Relaxed structures from a DFT study of the reaction H2* → 2 H* on Si-terminated NiSi2(111) precovered with 9.5 Cl per nm²

They can include metastable forms and reference structures, such as a clean host or a free molecule. Learned potentials proposed many of the starting structures, and made any amorphous part.

A slab (Cl11Ni36Si72), relaxed in rev-vdW-DF2 with the first 54 atoms held:
119
Lattice="11.5344 0 0 -5.7672 9.9891 0 0 0 30" pbc="T T F"
Si 0 2.22 6
Si 3.845 2.22 6
Si 7.69 2.22 6
Si -1.922 5.55 6
Si 1.922 5.55 6
Si 5.767 5.55 6
Si -3.845 8.879 6
Si 0 8.879 6
Si 3.845 8.879 6
Ni 1.922 1.11 6.785
Ni 5.767 1.11 6.785
Ni 9.612 1.11 6.785
Ni 0 4.44 6.785
Ni 3.845 4.44 6.785
Ni 7.69 4.44 6.785
Ni -1.922 7.769 6.785
Ni 1.922 7.769 6.785
Ni 5.767 7.769 6.785
Si 0 0 7.57
Si 3.845 0 7.57
Si 7.69 0 7.57
Si -1.922 3.33 7.57
Si 1.922 3.33 7.57
Si 5.767 3.33 7.57
Si -3.845 6.659 7.57
Si 0 6.659 7.57
Si 3.845 6.659 7.57
Si 1.922 1.11 9.139
Si 5.767 1.11 9.139
Si 9.612 1.11 9.139
Si 0 4.44 9.139
Si 3.845 4.44 9.139
Si 7.69 4.44 9.139
Si -1.922 7.769 9.139
Si 1.922 7.769 9.139
Si 5.767 7.769 9.139
Ni 0 0 9.924
Ni 3.845 0 9.924
Ni 7.69 0 9.924
Ni -1.922 3.33 9.924
Ni 1.922 3.33 9.924
Ni 5.767 3.33 9.924
Ni -3.845 6.659 9.924
Ni 0 6.659 9.924
Ni 3.845 6.659 9.924
Si 0 2.22 10.709
Si 3.845 2.22 10.709
Si 7.69 2.22 10.709
Si -1.922 5.55 10.709
Si 1.922 5.55 10.709
Si 5.767 5.55 10.709
Si -3.845 8.879 10.709
Si 0 8.879 10.709
Si 3.845 8.879 10.709
Si -1.896 3.332 12.292
Si 1.953 3.327 12.289
Si 5.797 3.327 12.294
Si -3.832 6.642 12.29
Si 3.859 6.634 12.278
Si 0.024 6.661 12.27
Si -5.743 9.964 12.31
Si -1.892 9.973 12.309
Si 1.971 9.974 12.287
Ni 3.881 2.231 13.046
Ni 7.727 2.22 13.04
Ni 1.924 5.541 13.02
Ni 5.774 5.537 13.036
Ni -1.897 5.552 13.03
Ni 0.06 8.878 13.004
Ni 0.023 2.226 13.058
Ni -3.825 8.838 13.073
Ni 3.875 8.829 13.066
Si 1.962 1.099 13.756
Si 5.803 1.103 13.836
Si 9.633 1.069 13.775
Si 7.705 4.455 13.824
Si 0.019 4.446 13.89
Si 3.843 4.459 13.905
Si 1.958 7.734 13.94
Si 5.793 7.724 13.936
Si -1.853 7.763 13.861
Si -1.835 5.541 15.441
Si 1.876 5.527 15.408
Si 0.122 8.897 15.38
Si 0.052 2.153 15.496
Si 3.933 2.231 15.504
Si 7.738 2.189 15.488
Si 5.769 5.521 15.48
Si 3.889 8.743 15.529
Si -3.699 8.826 15.536
Ni 9.652 1.008 15.996
Ni 2.023 1.069 15.976
Ni 5.842 1.093 16.102
Ni 7.728 4.433 16.056
Ni -1.723 7.775 16.131
Ni 0.012 4.305 16.172
Ni 3.821 4.463 16.181
Ni 5.947 7.74 16.213
Ni 1.935 7.689 16.281
Si 0.101 0.027 16.863
Si 2.012 3.208 16.937
Si 9.563 3.197 16.892
Si 3.935 0.006 16.954
Si 5.8 3.332 16.999
Si -3.582 6.602 16.971
Si 1.989 9.954 16.995
Si 3.283 6.27 17.613
Si 0.032 7.332 17.594
Cl -0.104 5.284 18.232
Cl 5.121 7.214 18.274
Cl 0.086 0.223 18.922
Cl 8.113 0.086 19.03
Cl 3.562 0.202 18.975
Cl 1.916 2.959 18.985
Cl 9.421 3.066 18.956
Cl -3.393 6.567 19.044
Cl 5.794 3.385 19.074
Cl -0.031 8.023 19.545
Cl 2.734 6.001 19.614
